Simulation summary

With LDA (VWN), we obtain for V3Mo5 (space group Im-3m) a density of states within about 0.2 eV of the Fermi level of 0.552 states/eV per atom.
Calculations on BaAl2SnO6 (space group P4/mmm) (at 12 GPa) with BLYP yield a density of states within about 0.2 eV of the Fermi level of 0.165 states/eV per atom.
Calculations on tetragonal PdPtCo6 (space group P4/mmm) (+3.6% uniaxial strain along [110]) with r²SCAN-L yield a density of states within about 0.2 eV of the Fermi level of 1.010 states/eV per atom, a spin polarisation near the Fermi level of -72.68 % and a largest spin moment on one atom of 1.863 μB.
With DFT-r2SCAN, we obtain for MnFe5Pd2 (space group Pmmm) (-1% biaxial strain in the (001) plane) a density of states within about 0.2 eV of the Fermi level of 0.640 states/eV per atom, a spin polarisation near the Fermi level of -58.46 %, a largest spin moment on one atom of 3.849 μB, an energy relative to the unstrained cell of 1.036 meV/atom and a mean in-plane stress, positive in tension of -1.012 GPa.
With vdW-DF2, we obtain for rhombohedral Pd3Si4 (space group R-3m) (remark: doubtful: it relaxed to a cell whose proportions differ from the given one's by over 8%) a density of states within about 0.2 eV of the Fermi level of 0.459 states/eV per atom.
Calculations on monoclinic InSn2AgTe4 (space group P2/m) with rMS-RPBEl yield a density of states within about 0.2 eV of the Fermi level of 0.400 states/eV per atom.
With DFT-PBEsol, we obtain for tetragonal Ga2HgCoSr (space group P4/mmm) a density of states within about 0.2 eV of the Fermi level of 0.595 states/eV per atom.
With DFT-PBEsol, we obtain for monoclinic In2Sr3Ge4 (space group C2/m) (on the lattice of Ba3In2Ge4) a density of states within about 0.2 eV of the Fermi level of 0.174 states/eV per atom.